{"compound": "zinc-blende Si0.5Ge0.5", "method": "PW91", "remark": "doubtful: it includes the strain energy of another functional's geometry", "energy relative to the R3 phase [meV atom⁻¹]": -156.1}